Q: What does RPBE ΔSCF on r2SCAN+rVV10 geometries give for a C atom (bonded to 3 H and Si; one of 3 alike) of intact adsorbed SiHMe3 on Ru(0001) surface with a 1/4 ML p(2×2) oxygen adlayer in hcp hollow sites (adsorbate coverage of 0.99 per nm²) (remark: its lab check passed, but had no case like this; at best metastable, as a reacted form is lower)?
A: The Fermi-referenced C 1s XPS binding energy calibrated to a single measured peak is 284.22 eV.

Q: What does r2SCAN+rVV10 give for one Re atom on a free-standing h-BN monolayer with a four-atom vacancy (one N atom plus its three nearest neighbors removed) (at its adsorption site)?
A: The q$_{Bader}$(Re) is 1.82 e, the site-projected moment of Re (Hirshfeld scheme) is 2.45 Bohr magnetons, the N↑ − N↓ is 1 Bohr magnetons, the distance of closest approach between Re and N atoms is 2.02 Å and the distance of closest approach between Re and B atoms is 2.54 Å.